Simulation summary

r2SCAN gives L11 NiCu in R-3m ((0001) plane strained biaxially by -2.4%) a Fermi-surface average of v_F of 4.024 10⁵ m/s.

r2SCAN gives BaPtSb in P-6m2 (remark: doubtful) a Fermi-surface average of v_F of 4.695 10⁵ m/s.

r²SCAN+rVV10 predicts that SiGe in P63/mmc has a Fermi-surface average of v_F of 12.16 10⁵ m/s and an E − E(Pmm2) of 429.1 meV per atom.

PBEsol predicts that tantalum monophosphide in P-6m2 has a Fermi-surface average of v_F of 4.050 10⁵ m/s.

LDA gives Ag2CuSn in P3m1 (at 5 GPa) (remark: doubtful) a Fermi-surface average of v_F of 9.363 10⁵ m/s.

PBE gives L12 Au3Ni (at 8 GPa) a Fermi-surface average of v_F of 4.872 10⁵ m/s.

PW91 gives alpha-cobalt metal in P6_3/mmc (remark: doubtful) a Fermi-surface average of v_F of 3.340 10⁵ m/s.

LDA gives Li2CdGe in Fm-3m (remark: doubtful) a Fermi-surface average of v_F of 8.871 10⁵ m/s.

r2SCAN predicts that Heusler FeCo2In in Fm-3m (+3% biaxial strain in the (001) plane) has a Fermi-surface average of v_F of 3.947 10⁵ m/s and a maximum local spin moment of 3.007 μB.

PBE predicts that zirconium monogermanide in Cmcm (remark: doubtful) has a Fermi-surface average of v_F of 3.935 10⁵ m/s.

PBEsol gives zirconium(III) nitride in P6_3/mmc ((11-20) plane strained biaxially by -0.5%) (remark: doubtful) a Fermi-surface average of v_F of 4.764 10⁵ m/s.

PBE gives ZrRuN2 in P-6m2 (remark: doubtful) a Fermi-surface average of v_F of 2.656 10⁵ m/s.

PBEsol predicts that B2 AlIr in Pm-3m has a Fermi-surface average of v_F of 4.173 10⁵ m/s.

PBEsol gives L12 CrPt3 in Pm-3m (remark: doubtful) a Fermi-surface average of v_F of 2.990 10⁵ m/s.

r²SCAN+SOC predicts that Ti2SeS in Imm2 ((100) plane strained biaxially by -0.75%) has a Fermi-surface average of v_F of 2.401 10⁵ m/s.

PBE gives terbium(III) nitride in Fm-3m a Fermi-surface average of v_F of 0.865 10⁵ m/s and a maximum local spin moment of 5.878 μB. When it is measured, the ordered moment is 7 μB (rock salt, for Tb).

r2SCAN predicts that AgSn2 in Fm-3m (remark: doubtful) has a Fermi-surface average of v_F of 11.04 10⁵ m/s.

LAK gives Tl2SbBi in P4/mmm (remark: doubtful) a Fermi-surface average of v_F of 7.442 10⁵ m/s.

PBE gives NiAs-type chromium monoantimonide in P6_3/mmc (at 7.5 GPa) (remark: doubtful) a Fermi-surface average of v_F of 4.163 10⁵ m/s.

r²SCAN+rVV10 predicts that CsCl-type LiAu in Pm-3m (+4.5% shear strain between [001] and [110]) (remark: doubtful) has a Fermi-surface average of v_F of 9.480 10⁵ m/s.

PBEsol+SOC gives hcp lanthanum metal in P6_3/mmc (+1.6% biaxial strain in (0001), no Poisson relaxation) (remark: doubtful) a Fermi-surface average of v_F of 3.177 10⁵ m/s.

PBE+D2 predicts that PdTeSe in P3m1 ((0001) plane strained biaxially by -1.5%) (remark: doubtful) has a Fermi-surface average of v_F of 5.997 10⁵ m/s.

PBEsol predicts that GdIn in Pm-3m has a Fermi-surface average of v_F of 3.697 10⁵ m/s and a maximum local spin moment of 6.848 μB.

PBEsol gives L12 NaPb3 (remark: doubtful) a Fermi-surface average of v_F of 5.992 10⁵ m/s.